SiGe [R$\bar{3}$m, No. 166], +0.5% isotropic strain within the (0001) plane
functional: PET-MAD-S 1.6 (machine-learned potential)
elastic strain energy: 0.587 meV per atom
direction-averaged in-plane stress σ$_{ip}$ (positive for tension): 0.872 GPa